HSE06 on r2SCAN+rVV10 geometries gives a free-standing (101) film of 3 cation layers cut from tetragonal (P42/nmc) Hf0.5Zr0.5O2 (indexed on a 3.6 × 3.6 × 5.2 Å cell, Hf and Zr in alternate planes, with 4 H2O taken up on each face per 45 Å² cell) (remark: not checked against measurements) an E(parent bulk) − E(monoclinic P21/c bulk) of 124.8 meV per cation. LDA on r2SCAN+rVV10 geometries gives a free-standing (110) film of 6 cation layers cut from tetragonal (P42/nmc) HfO2 (indexed on a 3.6 × 3.6 × 5.2 Å cell, with 1 × (O added as a peroxide) on each face per 26 Å² cell) (remark: not checked against measurements) an E(parent bulk) − E(monoclinic P21/c bulk) of 114.6 meV per cation. PBEsol on r2SCAN+rVV10 geometries predicts that a free-standing (100) film of 5 cation layers cut from polar orthorhombic (Pca21) ZrO2 (polar axis c, bare) (remark: not checked against measurements) has an E(parent bulk) − E(monoclinic P21/c bulk) of 52.3 meV per cation.